At the GGA-PBEsol level, MgCd₃Zn₂Te₅Se (Cm) shows a m_h* (harmonic average over directions) of 0.223 m₀ and an alloy formation enthalpy from the Cm parent compounds MgCd₃Zn₂Se₆ and MgCd₃Zn₂Te₆ of 20.89 meV atom⁻¹.
According to LAK, MgHgGa₂Al₂S₆Se₂ (P1) (remark: doubtful) has a m_h* (harmonic average over directions) of 0.655 m₀.
According to r2SCAN+D3(BJ), Zn3As2O8 (P-1) has a m_h* (harmonic average over directions) of 1.679 m₀ and a highest Γ-point phonon frequency of the simulation cell of 865.1 1/cm.
At the r²SCAN level, InAl₂P₃ (Cc) shows a m_h* (harmonic average over directions) of 0.325 m₀, an arithmetic mean of the Voigt and Reuss shear moduli of 45.79 GPa, a Young's modulus E in the Hill approximation of 116.1 GPa, a Hill-averaged Poisson ratio of 0.268, a calculated Vickers hardness (empirical relation) of 6.914 GPa and a longitudinal sound speed in the polycrystalline material of 6.625 km/s.
According to LDA (VWN), KNaMnH₆ (F4̄3m) (remark: doubtful) has a m_h* (harmonic average over directions) of 1.787 m₀.
According to r²SCAN, LaLuW3O12 (Cc) (remark: doubtful) has a m_h* (harmonic average over directions) of 5.092 m₀.
At the r²SCAN level, Cd₂Zn₃SSe₄ (C2) shows a m_h* (harmonic average over directions) of 0.286 m₀.
At the GGA-PBEsol level, MgCu2SiTe2S2 (Pmn21) shows a m_h* (harmonic average over directions) of 0.692 m₀ and an alloy formation enthalpy from the Pmn21 parent compounds MgCu₂SiS₄ and MgCu₂SiTe₄ of 44.47 meV atom⁻¹.
According to r²SCAN, Cr₂Ag₂SbS₆ (C2/m) has a m_h* (harmonic average over directions) of 0.993 m₀, an arithmetic mean of the Voigt and Reuss shear moduli of 14.10 GPa, a Young's modulus E in the Hill approximation of 38.92 GPa, a maximum local spin moment of 2.755 μ_B, a Hill-averaged Poisson ratio of 0.380 and a longitudinal sound speed in the polycrystalline material of 4.158 km/s.
According to EV93, a free-standing 2D crystal of AsSeCl (C2/m) (2 layers) has a m_h* (harmonic average over directions) of 0.799 m₀.
At the r2SCAN+D3(BJ) level, K₂YO₆I (Fm3̄m) (remark: doubtful) shows a m_h* (harmonic average over directions) of 1.809 m₀.
At the r²SCAN level, Li₂MgCd₃Sc₂Te₈ (C2) (remark: doubtful) shows a m_h* (harmonic average over directions) of 0.947 m₀.
At the GGA-PBEsol level, SiGe3O8 (P21212) shows a m_h* (harmonic average over directions) of 2.923 m₀ and an alloy formation enthalpy from the P212121 parent compounds SiO₂ and GeO₂ of 9.467 meV atom⁻¹.
At the optPBE-vdW level, Pb₃S₂Se (Immm) (remark: doubtful) shows a m_h* (harmonic average over directions) of 0.138 m₀.
According to TASK, Li2BaSrSb2 (P-3m1) has a m_h* (harmonic average over directions) of 0.300 m₀.
According to r2SCAN+D3(BJ), a free-standing 2D crystal of CdAt₂ (R3̄m) (2 layers) has a m_h* (harmonic average over directions) of 0.593 m₀.
According to LDA, NaLi₂AgI₄ (I4̄2m) has a m_h* (harmonic average over directions) of 0.943 m₀.
According to r2SCAN-L, KIrS2 (R3m) has a m_h* (harmonic average over directions) of 1.060 m₀.
According to optB86b-vdW, Al₅P₂As₂Sb (Cm) has a m_h* (harmonic average over directions) of 0.359 m₀.
At the HISS level, Rb₃LuF₆ (C2/m) (remark: doubtful) shows a m_h* (harmonic average over directions) of 4.614 m₀.
At the r²SCAN level, In₂AsPS₄Se₄ (C2) shows a m_h* (harmonic average over directions) of 0.804 m₀ and an alloy formation enthalpy from the C2 parent compounds InPS₂Se₂ and InAsS₂Se₂ of 0.758 meV atom⁻¹.
According to HSE06, PbBiAsO₅ (P1̄) has a m_h* (harmonic average over directions) of 1.211 m₀.
According to GGA-PBEsol, MgCu2SiS2TeSe (Cm) (remark: doubtful) has a m_h* (harmonic average over directions) of 0.433 m₀.
At the TM level, La₂BiSbO₈ (C2) (remark: doubtful) shows a m_h* (harmonic average over directions) of 1.952 m₀.
According to EV93, Fr₂NiCl₆ (Fm3̄m) (remark: doubtful) has a m_h* (harmonic average over directions) of 3.932 m₀.
According to MS1, Mg2V2O7 (C2/m) has a m_h* (harmonic average over directions) of 2.467 m₀.
At the r2SCAN+rVV10 level, a free-standing 2D crystal of WMoTe₄ (Cmm2) (1 layer) shows a m_h* (harmonic average over directions) of 0.500 m₀.
According to r2SCAN+D3(BJ), stibnite (Sb₂S₃) has a m_h* (harmonic average over directions) of 0.639 m₀.
At the GGA-PBEsol level, Cs₂Rh₂Se₃S (Cm) shows a m_h* (harmonic average over directions) of 0.876 m₀, an arithmetic mean of the Voigt and Reuss shear moduli of 32.58 GPa, a Young's modulus E in the Hill approximation of 82.94 GPa, a highest Γ-point phonon frequency of the simulation cell of 296.8 1/cm, an alloy formation enthalpy from the R3̄m parent compounds CsRhSe₂ and CsRhS₂ of 6.937 meV atom⁻¹ and a Hill-averaged Poisson ratio of 0.273.
At the PBEsol+D3 level, MgCd₂SSe₂ (Cmc2₁) shows a m_h* (harmonic average over directions) of 0.374 m₀.
At the LAK level, SrCaWO5 (P1) (remark: doubtful) shows a m_h* (harmonic average over directions) of 2.952 m₀.
According to GAM, K₂Li₂ThS₄ (C2/m) has a m_h* (harmonic average over directions) of 3.826 m₀.